Computed values

wurtzite AlN (P63mc), B on Al's site next to interstitial H, charge +1, Cs symmetry, atom: the defect's H, with 1 N as neighbours by r2SCAN meta-GGA → H···N distance to the nearest acceptor that the N–H bond points toward 2.35 Å, N···N distance to the nearest acceptor that the N–H bond points toward 3.21 Å, angle at H between the donor N and the nearest acceptor (N) that the N-H group faces 143 deg
wurtzite GaN, pair made of B on the Ga site and the H interstitial (B$_{\mathrm{Ga}}$–H$_{\mathrm{i}}$), charge +1, Cs symmetry, atom: the defect's H, with 1 N as neighbours by r2SCAN meta-GGA → H···N distance to the nearest acceptor that the N–H bond points toward 2.38 Å, N···N distance to the nearest acceptor that the N–H bond points toward 3.24 Å, angle at H between the donor N and the nearest acceptor (N) that the N-H group faces 142 deg